Simulation summary

When orthorhombic Rb4LiI5 (Immm) is calculated with HSE06, the theoretical band-gap energy is 4.64 eV.
When cubic Ru2Si3Ge (Pn-3m) is calculated with r2SCAN, the theoretical band-gap energy is 0.00 eV.
When BaSn2Te3 (P-3m1) (P-3m1 order with 33% unlike pairs) is calculated with HSE06, the theoretical band-gap energy is 1.15 eV.
When orthorhombic K4Li2AlGaP4 (I222) (at p = 2 GPa) is calculated with mTASK, the theoretical band-gap energy is 3.24 eV.
We ran HSE06 on rhombohedral Hf2AlN (R3m) and found that its theoretical band-gap energy is 0.00 eV.
We ran HSE12s on rhombohedral Cd6Zn (R-3) and found that its theoretical band-gap energy is 0.00 eV.
We ran r2SCAN on TiTaCu5Pt (Pmm2) (-3.6% biaxial strain in the (001) plane) and found that its theoretical band-gap energy is 0.00 eV.
We ran PBEsol on Ga3Al3Sb2PAs3 (Cm) (-3% uniaxial strain along [100]) and found that its theoretical band-gap energy is 0.48 eV.
We ran HSE06 on MnAu3Cd (P21/m) and found that its theoretical band-gap energy is 0.00 eV.
We ran HSE06 on tetragonal Fe2WCSn (P4/mmm) ((001) biaxial strain, ε = +1%) and found that its theoretical band-gap energy is 0.00 eV.
We ran HSE06 on orthorhombic In7GaP2As6 (Pmm2) ((001) biaxial strain, ε = -1%) and found that its theoretical band-gap energy is 0.71 eV.
When rhombohedral Ga4Al3SbAs6 (R3m) is calculated with r2SCAN0, the theoretical band-gap energy is 1.54 eV.
When monoclinic Ga2Al2NSb3 (C2) is calculated with HSEsol, the theoretical band-gap energy is 0.51 eV.
When orthorhombic MoCu (Pmma) is calculated with HISS, the theoretical band-gap energy is 0.00 eV.
When rhombohedral arsenic trichloride (R-3) (at p = 6 GPa) is calculated with evGW0@PBEsol, the theoretical band-gap energy is 4.80 eV.
We ran LDA on orthorhombic Ca2IrO4 (Cmce) (at p = 8 GPa) and found that its theoretical band-gap energy is 0.00 eV.
When cubic perovskite BaNbO3 ((110) biaxial strain, ε = +2%) is calculated with HSE06, the theoretical band-gap energy is 0.00 eV.
We ran PBEsol on orthorhombic W11Ru (Immm) and found that its theoretical band-gap energy is 0.00 eV.
When Co2PdNi4 (I4mm) is calculated with HSE06, the theoretical band-gap energy is 0.00 eV.
We ran HSE06 on orthorhombic CaSr2PdO5 (Immm) and found that its theoretical band-gap energy is 1.40 eV.
We ran HISS on cubic Fe13Ge3 (Pm-3m) and found that its theoretical band-gap energy is 0.00 eV.
We ran HSEsol on hexagonal LaGe4C4 (P-6m2) and found that its theoretical band-gap energy is 0.00 eV.
We ran ωB97X on monoclinic AsSe2 (C2/m) (at p = 4 GPa) and found that its theoretical band-gap energy is 4.85 eV.
When cubic SrMgAl4 (F-43m) is calculated with r2SCAN, the theoretical band-gap energy is 0.00 eV.
We ran WC on cubic copper nitride (Pm-3m) ((110) biaxial strain, ε = +1.6%) (remark: doubtful: the gap is so narrow that the bands may be crossed or inverted) and found that its theoretical band-gap energy is 0.07 eV. In experiments on unstrained Cu3N (anti-ReO3, Pm-3m), the optical gap is 1.92 eV (UV-vis absorption).
We ran HSE06 on orthorhombic SnBrI (Pnma) and found that its theoretical band-gap energy is 2.99 eV.
When C20Br14N4 (P-1) (at 3 GPa) is calculated with TPSSh, the theoretical band-gap energy is 1.82 eV.
When rhombohedral Sc8ZrN6 (R-3) (at p = 4.5 GPa) is calculated with LDA, the theoretical band-gap energy is 0.00 eV.
We ran HSE06 on tetragonal Sr2Sc2O5 (P4/mmm) (uniaxial strain ε = -2% along [100]) and found that its theoretical band-gap energy is 3.53 eV.
We ran HSE06 on W3Ir2Ni (P4/mmm) and found that its theoretical band-gap energy is 0.00 eV.
We ran OFR2 on HfWMn4 (F-43m) (+1.5% uniaxial strain along [111]) and found that its theoretical band-gap energy is 0.00 eV.
When C18H12N4 (P-1) (at 2 GPa) is calculated with MVS, the theoretical band-gap energy is 1.65 eV.